crystal & symmetry & system & method & remark & result & measured \\
\hline
TiVSi4 & F222 & (110) surface, 4.1 Å film & MACE-MPA-0 (machine-learned potential) & - & E$_{surf}$ 1.81 J/m^2 & - \\
MgCo3O4 & C2/m & - & PET-OMat-S (machine-learned potential) & not the ground state & V/N 9.8 Å3/atom & - \\
NbMoS4 & Pmma & Ta substituting for Nb, 1 in 4 & DFT (LDA) & doubtful: it includes the strain energy of another functional's geometry & ΔE$_{sub}$ 0.05 eV & - \\
ordered AlAs$_{0.5}$Sb$_{0.5}$ & #8 & - & PET-OMat-S (machine-learned potential) & - & V/N 21.2 Å3/atom & - \\
hcp Ir & - & - & DFT (PBE) & - & density of states within about 0.4 eV of the Fermi energy 1.261 states/eV per atom & - \\
Li$_4$CaMgSi$_2$ & #160 & Va$_{Mg}^{0}$, 32-atom cell & DFT (PBE) & - & density of states within about 0.4 eV of the Fermi energy 0.261 states/eV per atom & - \\
Ge$_3$C & #8 & Al$_{Ge}$ (site 7 of 9), 5.56% Al & DFT (PBE) & - & cell parameter a 12.14 Å; b 3.542 Å; c 10.77 Å; mean dopant–nearest-neighbour distance 1.986 Å; relative variation of the volume per atom -1.050 % & - \\
V2SbTeS & P21/m & - & MACE-MPA-0 (machine-learned potential) & doubtful: it relaxed to a cell whose proportions differ from the given one's by over 8% & V/N 21.4 Å3/atom & - \\
D03 Fe$_3$Al & - & Sn$_{Al}$, 1 in 8 & PET-OMat-S (machine-learned potential) & - & ΔE$_{sub}$ 1.15 eV & - \\
InBP$_2$(11-20) & #160 & 5.5 Å film & DFT (PBE) & - & E$_{surf}$ 0.08 J/m^2 & - \\
NaLiC2 & C2 & - & PBE0@PBE & - & calculated max. energy gap near E$_F$ 5.393 eV; calculated energy gap between occupied and unoccupied states 5.393 eV & - \\
Li$_2$O & #166 & Va$_{Li}^{0}$, under +1.6% of biaxial strain in the (111) plane, 24-atom cell & DFT (PBEsol) & doubtful: the moment doesn't fit the electron count, so bands are partly filled on this k-mesh & calculated max. energy gap near E$_F$ 5.049 eV; calculated energy gap between occupied and unoccupied states 0.000 eV & undoped Li2O (Fm-3m): band gap 8.0 eV (single crystal) \\
ordered Hf$_{0.5}$Zr$_{0.5}$Se$_2$ & #12 & sheet, 1 layer & hybrid DFT (HSE06) & - & calculated band-gap energy 1.06 eV & - \\
CsRb$_4$Ca$_2$As$_3$ & #139 & - & DFT (PBE) & - & highest Γ-point phonon frequency of the simulation cell 180.5 cm-1; E$_{mix}$ (ref. Rb$_5$Ca$_2$As$_3$ and Cs$_5$Ca$_2$As$_3$, both I4/mmm) 2.337 meV atom⁻¹ & - \\
Ga$_2$AlSbAs$_2$(100) & #119 & 4.1 Å film & DFT (r2SCAN) & - & mean nearest-neighbour distance 2.431 Å; distance between the top and bottom atomic planes of the slab 3.557 Å; minimum nearest-neighbour distance 2.379 Å & - \\
LaPd2Sb2 & P4/nmm & - & DFT (r2SCAN) & - & density of states within about 0.2 eV of the Fermi energy 0.326 states/eV per atom & - \\
Hf$_6$Al$_2$CN(110) & #12 & 12.7 Å film & DFT (r2SCAN) & - & calculated band-gap energy 0.00 eV & - \\
ordered W$_{0.5}$Mo$_{0.5}$Si$_2$ & #12 & - & DFT (PBE) & - & formation energy from the elements -0.42 eV/atom & - \\
ordered In$_{0.5}$Ga$_{0.5}$Se & #164 & sheet, 2 layers & hybrid DFT (HSE06) & - & E$_{vac}$ − E$_{CBM}$ 4.04 eV & - \\
ordered Zn$_{0.125}$Cd$_{0.875}$S$_{0.25}$Se$_{0.25}$Te$_{0.5}$ & #6 & - & HSE03 & doubtful: it includes the strain energy of another functional's geometry & E$_{mix}$ (ref. Cd$_4$SSeTe$_2$ and Zn$_4$SSeTe$_2$, both R3m) -2.398 meV atom⁻¹ & - \\
Ba$_2$LaTaO$_6$ & #148 & Va$_{Ba}^{0}$, 30-atom cell & DFT (r2SCAN) & - & total spin moment m$_s$ of the cell 2 Bohr magnetons; largest local spin magnetic moment μ$_{spin}$ 0.277 Bohr magnetons & - \\
Ni$_3$Sn$_4$(001) & #12 & 15.0 Å film & PET-OMat-S (machine-learned potential) & - & E$_{surf}$ 0.84 J/m^2 & - \\
MoGeSi & I4mm & (100) surface, 6.5 Å film & DFT (PBEsol) & - & WF 4.72 eV & - \\
PdCo$_2$IrSi$_8$ & #10 & - & DFT (LDA) & - & density of states within about 0.4 eV of the Fermi energy 0.269 states/eV per atom; E$_{mix}$ (ref. PdCo$_3$Si$_8$ and PdIr$_3$Si$_8$, both Cmmm) 12.76 meV atom⁻¹ & - \\
ordered GaP$_{0.4}$As$_{0.6}$ & #160 & S$_{P}$ (site 2 of 2), 1 in 8 & DFT (PBEsol) & - & ΔE$_{sub}$ 0.35 eV & - \\
B1 ScP(110) & - & 11.3 Å film & DFT (PBEsol) & doubtful: it includes the strain energy of another functional's geometry & E$_{surf}$ 1.70 J/m^2 & - \\
YCBr & - & N$_{C}$ in a sheet, 25% N & DFT (PBE) & - & density of states within about 0.4 eV of the Fermi energy 0.197 states/eV per atom & - \\
ordered In$_{0.5}$Ga$_{0.5}$AlO$_3$ & #146 & - & DFT (PBE) & - & bulk modulus K 195 GPa & - \\
β-GaSe & - & sheet, 4 layers & PBE+D3(BJ) & - & cleavage energy 0.31 J/m^2 & - \\
manganosite (MnO) & - & (110) slab, 9.4 Å film & MACE-MPA-0 (machine-learned potential) & not the ground state & E$_{surf}$ 1.30 J/m^2 & - \\
HfTi$_2$N$_3$ & #139 & Mo$_{Hf}$, 1 in 5 & PET-MAD-S 1.6 (machine-learned potential) & - & ΔE$_{sub}$ 2.99 eV & - \\
ordered Sn$_{0.4}$Si$_{0.6}$ & #8 & Sn$_{Si}^{0}$ (site 6 of 6), 30-atom cell & DFT (PBE) & - & density of states within about 0.4 eV of the Fermi energy 0.128 states/eV per atom & - \\